Calculated properties

Task: estimate the LAK on r2SCAN geometries result for an In atom (bonded to 6 O at 2.10 to 2.29 Å) (the lower in coupling of 2 such) in amorphous In-Zn oxide (In:Zn = 5:1) (defect-free, quenched sample 6) (remark: such values missed their lab check, which had only other elements; a learned potential made the glass).
Answer: ¹¹⁵In nuclear quadrupole coupling constant (C_Q) -146 MHz

Task: estimate the r2SCAN result for an In atom (bonded to 6 O; to 5 O without the defect; 2.73 Å from the defect) at an O vacancy holding two H (charge +2; as one H on metal and a hydroxyl; the missing O was bonded to 2 In and 2 Ga; nearest metals Ga at 1.9 Å, In at 2.2 Å, In at 2.3 Å, Ga at 3.3 Å and Ga at 3.5 Å) in amorphous InGaO_x (In/Ga = 2/1) (remark: such values missed their lab check, which had only other elements; a learned potential made the glass; the sign means little, as η is near 1).
Answer: ¹¹⁵In nuclear quadrupole coupling constant (C_Q) -175 MHz and asymmetry parameter η of the electric field gradient tensor 1